Computed values

Q: What does transition-state theory on optB88-vdW//r2SCAN+rVV10 give for the reaction N-[C4H8O]* + Hf(MeCp)2Me(OMe) → N-Hf(MeCp)2(OMe)* + [C4H8O]Me* (Hf(MeCp)2Me(OMe) = methoxo(methyl)bis(methylcyclopentadienyl)hafnium) at a full inhibitor layer of butanal (bound by butanal → C4H8O*; 0.9 per nm²) on amorphous Si3N4 with surface densities of 4.3 NH2 and 4.3 NH per nm² (1.16 nm² cell, gas at 10 Pa) (remark: not checked against measurements; a structure isn't fully relaxed; from a constrained structure, not a true saddle; its edge-sharing tetrahedra may be unusually reactive; one patch of a glass that a learned potential made; the slab has a lower form; with estimated vibrations)?
A: The log10(k/s⁻¹) from the adsorbed state at 250 °C is -32.4.

Task: estimate the transition-state theory on rev-vdW-DF2//r2SCAN+rVV10 result for the reaction [C2H3O2]* + Ru(EtCp)(NC4H4) → EtCp* + [C2H3O2]Ru(NC4H4) (Ru(EtCp)(NC4H4) = (ethylcyclopentadienyl)(pyrrolyl)ruthenium) at a full inhibitor layer of acetic acid (bound by AcOH + OH* → C2H3O2* + H2O; 3.4 per nm²) on non-crystalline SiO2 with 4.1 surface OH groups per square nanometer (1.45 nm² cell, gas at 10 Pa) (remark: not checked against measurements; a higher saddle may lie on the way; from a constrained structure, not a true saddle; one patch of a glass that a learned potential made; the slab has a lower form; with estimated vibrations).
Answer: log10(k/s⁻¹) from the adsorbed state at 250 °C -13.4